Calculated properties

Compound, Space group, Method, Result, experiment
W3TaS8, P-6m2, rev-vdW-DF2, D_calc 7.481 g/cm³; nearest-neighbor distance averaged over all atoms 2.430 Å; a-axis length 3.207 Å; lattice parameter c 24.64 Å; mean distance between the tantalum site and the 6 closest atoms 2.451 Å, -
RbAg3F6, Cmmm, r²SCAN, D_calc 5.169 g/cm³; nearest-neighbor distance averaged over all atoms 2.185 Å; a-axis length 8.012 Å; lattice parameter b 11.77 Å; lattice parameter c 3.565 Å; average distance from the F site to its first coordination shell 2.244 Å, -
Pb2HgSSe2, I4mm, r²SCAN, D_calc 8.310 g/cm³; nearest-neighbor distance averaged over all atoms 2.824 Å; a-axis length 4.265 Å; lattice parameter c 17.69 Å; mean distance between the mercury site and the 6 closest atoms 2.933 Å, -
Na2IrBr5, P4/mmm, r²SCAN, D_calc 4.196 g/cm³; nearest-neighbor distance averaged over all atoms 2.753 Å; a-axis length 7.120 Å; lattice parameter c 4.979 Å; mean distance between the sodium site and the 10 closest atoms 3.544 Å, -
Cs2NiBr5, P4/mmm, r²SCAN, D_calc 4.024 g/cm³; nearest-neighbor distance averaged over all atoms 2.768 Å; a-axis length 7.476 Å; lattice parameter c 5.346 Å; average distance from the Br site to its first coordination shell 2.490 Å, -
MnCoPt6Ni, Fmm2, PBEsol, D_calc 17.97 g/cm³; nearest-neighbor distance averaged over all atoms 2.596 Å; a-axis length 3.837 Å; lattice parameter b 11.25 Å; lattice parameter c 11.50 Å; mean distance between the cobalt site and the 12 closest atoms 2.642 Å, -
LaZr, Pm-3m, r²SCAN, D_calc 6.733 g/cm³; nearest-neighbor distance averaged over all atoms 3.328 Å; a-axis length 3.843 Å; mean distance between the zirconium site and the 8 closest atoms 3.328 Å, -
C13H10P4O5, C2, r²SCAN+D3(BJ), D_calc 1.621 g/cm³; nearest-neighbor distance averaged over all atoms 1.242 Å; a-axis length 20.42 Å; lattice parameter b 5.527 Å; lattice parameter c 6.930 Å; lattice parameter β (conventional cell) 104.2 degrees, -
VS, P6_3mc, r²SCAN, D_calc 3.356 g/cm³; nearest-neighbor distance averaged over all atoms 2.366 Å; a-axis length 3.797 Å; lattice parameter c 6.578 Å; min. NN distance for V 2.366 Å, "VS (hexagonal, P63/mmc): density = 4.89 g/cm³ (theoretical density)"
MnFe3N4, Amm2, r²SCAN, D_calc 6.174 g/cm³; nearest-neighbor distance averaged over all atoms 1.813 Å, -
Y2Ru3Au, R-3m, r²SCAN, D_calc 10.26 g/cm³; nearest-neighbor distance averaged over all atoms 2.809 Å; a-axis length 5.280 Å; lattice parameter c 13.64 Å; mean distance between the gold site and the 6 closest atoms 2.737 Å, -
Sn2TiS4Se2, C2/m, r²SCAN+D3(BJ), D_calc 4.588 g/cm³; nearest-neighbor distance averaged over all atoms 2.533 Å; a-axis length 13.50 Å; lattice parameter b 3.628 Å; lattice parameter c 8.783 Å; lattice parameter β (conventional cell) 105.9 degrees, -
GePb3, Pmmn, r²SCAN, D_calc 7.834 g/cm³; nearest-neighbor distance averaged over all atoms 2.752 Å; a-axis length 4.650 Å; lattice parameter b 9.422 Å; lattice parameter c 6.716 Å; mean distance between the lead site and the 4 closest atoms 2.922 Å, -
MnBi2AlO6, R3, PBEsol, D_calc 8.545 g/cm³; nearest-neighbor distance averaged over all atoms 2.003 Å; a-axis length 5.456 Å; lattice parameter c 13.48 Å; mean distance between the manganese site and the 6 closest atoms 2.008 Å, -
AgAlPbO4, I-4, r²SCAN, D_calc 5.816 g/cm³; nearest-neighbor distance averaged over all atoms 1.942 Å; a-axis length 5.042 Å; lattice parameter c 27.36 Å; mean distance between the lead site and the 4 closest atoms 2.093 Å, -
WAlO4, Cmmm, r²SCAN, D_calc 7.656 g/cm³; nearest-neighbor distance averaged over all atoms 1.895 Å, WAlO4 (C2/m): density = 7.69 g/cm³ (single crystal)